Simulation summary

## aqueous F⁻-assisted H₂O₂ oxidation of the Si-Si bond of SiH₂(OH)-SiH₃, a cluster model for silicon, 3 extra explicit H2O, preassociated etchant at 1 mol/L, multistep oxidation
ωB97M-V/C-PCM//B3LYP-D4 results
remark: this method missed its lab check; the change with temperature is unreliable
decadic logarithm of the Eyring–Polanyi rate per bond in s⁻¹ at 80 °C with the pre-formed etchant complex at 1 mol dm⁻³: 3.7

## W in place of Ti at the head-to-tail 90° domain wall on (101) in tetragonal PbTiO3, charge +2, defect at (0.5, 0.5, 0.5) of the non-polar parent's cell, one defect per 89 Å² of wall
r2SCAN on r2SCAN+rVV10 geometries results
remark: not checked against measurements; a lower bound
barrier to domain-wall motion in the defect-free reference, same wall area: 0.047 eV

## individual S atom on the (0001) surface of Zn
transition-state theory on r2SCAN+rVV10 results
remark: this method missed its lab check on barriers
hopping rate per path in the easiest direction at 25 °C: 1.9e+06 s⁻¹
hopping rate per path in the easiest direction at 100 °C: 4e+07 s⁻¹
hopping rate per path in the easiest direction at 250 °C: 1.2e+09 s⁻¹
hopping rate per path in the easiest direction at 400 °C: 8.4e+09 s⁻¹

## sapphire (Al₂O₃), interstitial Mo, spin state with total moment 2 μB for defect charge +4 and 3 μB for defect charge +3
DD-r2SCAN results
remark: the same atoms are lower as another defect; an unsure charge correction
mass-weighted atomic displacement between the relaxed +4 and +3 charge states: 1.01 amu^½ Å
max. atomic displacement, +4/+3: 0.09 angstrom

## DB_In (back bonds to 2 As + 1 O) near the HfO₂/InAs interface on the In-terminated (001) face of InAs, 0.3 Å into the InAs from interface 1, the upper cation-terminated (001) face of InAs against HfO2, total charge 0, reaction: In• + HCl → In-Cl + H
HSE06 results
remark: one path at one site in one model; the released atom ends up bonded, not free; an end point may not be fully relaxed; not checked against measurements
activation barrier in the forward direction: 0.09 eV

## free-standing (101) slab of tetragonal (P42/nmc) Hf₀.₅Zr₀.₅O₂ with 5 cation layers, indexed with a = 3.6 Å, b = 3.6 Å, c = 5.2 Å, alternating Hf/Zr layers, coverage of 1 HCl per 45 Å² surface cell on each side
LDA on r2SCAN+rVV10 geometries results
remark: not checked against measurements; the bare film is only metastable
average adsorption energy E_ads per HCl molecule, referenced to the clean slab (negative if favourable): -2.214 eV

## MgO [Fm-3m], C on O's site, net spin 3 μB at charge +1 and 2 μB at charge 0
HSE06 results
donor level (1+/0) above Ev: 2.45 eV
donor ionization energy (1+/0): 4.09 eV

## AlN (aluminum nitride), O–O complex (O_N–O_N), charge -2, C1 symmetry, local vibrational mode: the only one, mainly a stretch of Al-O
r2SCAN results
remark: may lie within the host's longitudinal optical band
harmonic wavenumber ν̃: 947 1/cm
harmonic frequency with ¹⁸O replacing ¹⁶O at both O sites of the defect: 927 1/cm
harmonic wavenumber ω for ¹⁵N labelling of a single ¹⁴N site in the vicinity of the defect: 938 1/cm

## diffusion of the pair of substitutional Ag and a vacancy on Al sites in bulk Al3Sc
r2SCAN results
remark: this method missed its lab check
diffusion barrier: 1.11 eV

## GaN(0001), with three Cl for every four top Ga atoms, ligand transfer Cl* + Hacac → acac* + HCl, which hands acac to a top Ga atom (originally bonded to 3 N and 2 Cl), 1.05 nm² cell
HSE06-D3(BJ)//r2SCAN+rVV10 results
remark: not checked against measurements; the polar slab has an unscreened field
reactant adsorption energy before reaction (negative means binding): -0.47 eV

## NF₃ adsorbed on fluorinated bixbyite Y₂O₃(111) with 3.1 bridging F per nm², adsorbed as the whole molecule, 0.52 per square nanometre
r2SCAN+rVV10 results
remark: at best metastable, as a reacted form is lower in r2SCAN+rVV10
shortest bond from adsorbate N to surface Y: 2.97 angstrom
shortest bond from adsorbate F to surface Y: 2.83 angstrom
largest change in F–N bond distance upon adsorption: -0.031 angstrom

## reaction Ru(cymene)(tmm)* → Ru(cymene)* + tmm* on Ru(0001) precovered with 5.0 H per nm², 1.59 nm² cell, cymene: p-cymene, tmm: trimethylenemethane
harmonic transition-state theory on r2SCAN+rVV10//rev-vdW-DF2 results
remark: the same calculation in rev-vdW-DF2 missed its lab check on clean surfaces' barriers; the search may have missed a lower arrangement of the layer; any barrier to entering the layer is left out; DFT didn't follow the whole path; may be too fast, as any rise to the separated fragments isn't counted
log10(sr) at 300 °C, with sr the reactive sticking coefficient without blocking by the layer: 0.0